Computed values

defect chalcopyrite zinc indium telluride was studied in r2SCAN meta-GGA, where its lowest r2SCAN phonon frequency among zone-center optical and cell-doubling modes equals 29 cm⁻¹.